Calculated properties

* Li3VS4 (space group #121): PBE magnetic moment 0.00 Bohr magnetons per atom
* LiAuS2 (space group #2): r2SCAN magnetic moment 0.00 Bohr magnetons per atom
* Li7Pt2 (space group #164): r2SCAN magnetic moment 0.00 Bohr magnetons per atom
* RePS (space group Pmn21): r2SCAN magnetic moment 0.00 Bohr magnetons per atom
* RbNaIn2Te4 (space group P4/mcc): r2SCAN+rVV10 magnetic moment 0.00 Bohr magnetons per atom
* Cs4Na5Sb3 (space group #215): r2SCAN+rVV10 magnetic moment 0.00 Bohr magnetons per atom
* BeHF (space group #2): r2SCAN+rVV10 magnetic moment 0.00 Bohr magnetons per atom
* NaPF6 (space group R3): r2SCAN magnetic moment 0.00 Bohr magnetons per atom
* NiF3 (space group I41/a): r2SCAN+U magnetic moment 0.25 Bohr magnetons per atom
* Cs2PbHgF6 (space group Fm-3m): r2SCANh magnetic moment 0.00 Bohr magnetons per atom
* Li2CdGeSe4 (space group #121): HSEsol magnetic moment 0.00 Bohr magnetons per atom
* YB2C2 (space group P4/mbm): r2SCAN magnetic moment 0.00 Bohr magnetons per atom
* CuFeSe2 (space group P-42m): PBE magnetic moment 0.00 Bohr magnetons per atom
* VMo3Si8 (space group P4/mmm): r2SCAN magnetic moment 0.02 Bohr magnetons per atom
* orthorhombic Ga2Se3 (space group #44): PBE magnetic moment 0.00 Bohr magnetons per atom
* U2Ni21B6 (space group #225): r2SCAN (remark: the magnetic order is undecided) magnetic moment 0.03 Bohr magnetons per atom
* Ga3MoO6 (space group #11): r2SCAN+U magnetic moment 0.00 Bohr magnetons per atom
* K2BiO2Cl (space group #13): HSE06+D3 magnetic moment 0.00 Bohr magnetons per atom
* FeRhO3 (space group #194): r2SCAN+U magnetic moment 0.00 Bohr magnetons per atom
* Li6TlNbO6 (space group R-3m): r2SCAN magnetic moment 0.00 Bohr magnetons per atom
* PbGd2Se4 (space group Fd-3m): r2SCAN magnetic moment 0.00 Bohr magnetons per atom
* RaCaSn (space group Pnma): PBE magnetic moment 0.00 Bohr magnetons per atom
* TiOF (space group #11): r2SCAN+rVV10 magnetic moment 0.00 Bohr magnetons per atom
* ScTiC2 (space group #166): PBE magnetic moment 0.00 Bohr magnetons per atom
* Ge3B4O8Te4 (space group #1): PBE magnetic moment 0.00 Bohr magnetons per atom
* BiCdO2Br (space group #63): vdW-DF3-opt2 magnetic moment 0.00 Bohr magnetons per atom
* LaTiO3 (space group #74): r2SCAN magnetic moment 0.20 Bohr magnetons per atom [measured: LaTiO3 (phase not stated): saturation moment per atom = 0.0014 μB (polycrystal, 4.2 K, weak ferromagnet, approximate value)]
* Cs2PtIrO4 (space group Amm2): r2SCAN magnetic moment 0.00 Bohr magnetons per atom
* Co2ClF5 (space group #5): r2SCAN+U magnetic moment 0.00 Bohr magnetons per atom
* AgMnTe2 (space group Fd-3m): r2SCAN+rVV10 magnetic moment 1.00 Bohr magnetons per atom
* LiB(OH)4 (space group #4): r2SCAN+rVV10 magnetic moment 0.00 Bohr magnetons per atom
* defect stannite CdIn2Te4: HSEsol magnetic moment 0.00 Bohr magnetons per atom